{"formula": "NbSbS2", "sg": "P-6m2", "xc": "r²SCAN", "solar absorption efficiency of a flat surface [%]": 45, "−Re(ε)/Im(ε) at a wavelength of 633 nm": 0.21, "R at 633 nm [%]": 55, "visible light transmission (VLT) at 10 nm film thickness [%]": 33}
{"formula": "PdSbSe", "sg": "P2_13", "xc": "r²SCAN", "solar absorption efficiency of a flat surface [%]": 47, "−Re(ε)/Im(ε) at a wavelength of 633 nm": 0.00, "R at 633 nm [%]": 47, "visible light transmission (VLT) at 10 nm film thickness [%]": 29, "reflectance contrast between polarisations at 633 nm [points]": 0, "mean interband contribution to Im ε between 800 and 2500 nm": 33.1}
{"formula": "LuPt2Al2", "sg": "I4/mmm", "xc": "r²SCAN", "solar absorption efficiency of a flat surface [%]": 30, "−Re(ε)/Im(ε) at a wavelength of 633 nm": 1.37, "R at 633 nm [%]": 75, "visible light transmission (VLT) at 10 nm film thickness [%]": 44}
{"formula": "LiPtSb", "sg": "F-43m", "xc": "r²SCAN", "solar absorption efficiency of a flat surface [%]": 23, "−Re(ε)/Im(ε) at a wavelength of 633 nm": 3.37, "R at 633 nm [%]": 86, "visible light transmission (VLT) at 10 nm film thickness [%]": 62, "reflectance contrast between polarisations at 633 nm [points]": 0, "ωp,mid/ωp,max (principal values)": 1}
{"formula": "Mg2Ru2Ge", "sg": "P4/mbm", "xc": "r²SCAN", "solar absorption efficiency of a flat surface [%]": 49, "−Re(ε)/Im(ε) at a wavelength of 633 nm": 0.00, "R at 633 nm [%]": 57, "visible light transmission (VLT) at 10 nm film thickness [%]": 28, "reflectance contrast between polarisations at 633 nm [points]": 24, "ωp,mid/ωp,max (principal values)": 0.70}
{"formula": "CaPt", "sg": "Pm-3m", "xc": "r²SCAN", "solar absorption efficiency of a flat surface [%]": 31, "−Re(ε)/Im(ε) at a wavelength of 633 nm": 1.27, "R at 633 nm [%]": 76, "visible light transmission (VLT) at 10 nm film thickness [%]": 35}
{"formula": "ScMgPt2", "sg": "Fm-3m", "xc": "r²SCAN", "solar absorption efficiency of a flat surface [%]": 25, "−Re(ε)/Im(ε) at a wavelength of 633 nm": 2.26, "R at 633 nm [%]": 80, "visible light transmission (VLT) at 10 nm film thickness [%]": 57, "reflectance contrast between polarisations at 633 nm [points]": 0, "ωp,mid/ωp,max (principal values)": 1}
{"formula": "Zr2CBi2", "sg": "P-3m1", "xc": "r2SCAN+rVV10", "solar absorption efficiency of a flat surface [%]": 42, "−Re(ε)/Im(ε) at a wavelength of 633 nm": 0.11, "R at 633 nm [%]": 57}
{"formula": "PdPb2", "sg": "I4/mcm", "xc": "r²SCAN", "solar absorption efficiency of a flat surface [%]": 29, "−Re(ε)/Im(ε) at a wavelength of 633 nm": 0.65, "R at 633 nm [%]": 69, "visible light transmission (VLT) at 10 nm film thickness [%]": 20, "reflectance contrast between polarisations at 633 nm [points]": 6, "ωp,mid/ωp,max (principal values)": 1}
{"formula": "RhIrP", "sg": "F-43m", "xc": "r²SCAN", "solar absorption efficiency of a flat surface [%]": 38, "−Re(ε)/Im(ε) at a wavelength of 800 nm": 0.69, "R at 800 nm [%]": 61, "visible light transmission (VLT) at 10 nm film thickness [%]": 29, "reflectance contrast between polarisations at 800 nm [points]": 0, "ωp,mid/ωp,max (principal values)": 1}
{"formula": "ScAuSi", "sg": "P-6m2", "xc": "r2SCAN+rVV10", "solar absorption efficiency of a flat surface [%]": 47, "−Re(ε)/Im(ε) at a wavelength of 633 nm": 0.00, "R at 633 nm [%]": 51, "visible light transmission (VLT) at 10 nm film thickness [%]": 25, "reflectance contrast between polarisations at 633 nm [points]": 24, "mean interband contribution to Im ε between 800 and 2500 nm": 20.1}
{"formula": "YPd7As2", "sg": "I4/mmm", "xc": "r²SCAN", "solar absorption efficiency of a flat surface [%]": 46, "−Re(ε)/Im(ε) at a wavelength of 633 nm": 0.00, "R at 633 nm [%]": 55, "visible light transmission (VLT) at 10 nm film thickness [%]": 22, "reflectance contrast between polarisations at 633 nm [points]": 2, "ωp,mid/ωp,max (principal values)": 1}